Computed values

r²SCAN run on Pb3HgSe2Te2 (P3m1, no. 156) (remark: doubtful) finished: hole effective mass m_h* harmonically averaged over directions = 0.214 m_e
GGA-PBEsol run on Ga2AlPAs2 (Cm, no. 8) finished: hole effective mass m_h* harmonically averaged over directions = 0.190 m_e, G_VRH = 44.52 GPa, Hill Young's modulus E_H = 111.5 GPa, VRH Poisson's ratio = 0.252, empirically estimated Vickers hardness = 6.723 GPa
PBEsol+D3(BJ) run on Sr2H2BrI (P4mm) finished: hole effective mass m_h* harmonically averaged over directions = 0.623 m_e, G_VRH = 24.72 GPa, Hill Young's modulus E_H = 61.49 GPa, elastic stiffness constant C11 = 78.62 GPa, elastic stiffness constant C12 = 26.11 GPa
MGGAC run on CoAg3C6P6 (P-31m, no. 162) finished: hole effective mass m_h* harmonically averaged over directions = 1.867 m_e
r²SCAN run on Al7P4As2Sb (R3m, no. 160) finished: hole effective mass m_h* harmonically averaged over directions = 0.298 m_e
LDA run on Sr2ZnO3 (Immm) (remark: doubtful) finished: hole effective mass m_h* harmonically averaged over directions = 1.329 m_e
GGA-PBEsol run on Li2BaTe2 (P-3m1, no. 164) finished: hole effective mass m_h* harmonically averaged over directions = 0.421 m_e, G_VRH = 17.33 GPa, Hill Young's modulus E_H = 43.29 GPa, elastic stiffness constant C11 = 49.21 GPa, elastic stiffness constant C12 = 14.35 GPa
HSE06 run on FrBiCl6 (R-3) (remark: doubtful) finished: hole effective mass m_h* harmonically averaged over directions = 6.485 m_e
r2SCAN+D3(BJ)-ATM run on BiInSe3 (P21/m) finished: hole effective mass m_h* harmonically averaged over directions = 0.510 m_e
r²SCAN run on GaAlAsSb (P3m1, no. 156) finished: hole effective mass m_h* harmonically averaged over directions = 0.167 m_e
WC run on LiScIrSb (F-43m, no. 216) finished: hole effective mass m_h* harmonically averaged over directions = 0.333 m_e
optB88-vdW run on AlGaO2Cl2 (Pmm2, no. 25) (remark: doubtful) finished: hole effective mass m_h* harmonically averaged over directions = 2.009 m_e
GGA-PBEsol run on RbNa2OCl (P4/mbm, no. 127) (remark: doubtful) finished: hole effective mass m_h* harmonically averaged over directions = 1.264 m_e
WC run on CsKScBiSe4 (P2/m) finished: hole effective mass m_h* harmonically averaged over directions = 0.744 m_e
r2SCAN+SOC run on Mg3Sn2Te5 (C2/m) finished: hole effective mass m_h* harmonically averaged over directions = 0.161 m_e
MVS run on InBr2I (P63/mmc, no. 194) finished: hole effective mass m_h* harmonically averaged over directions = 1.351 m_e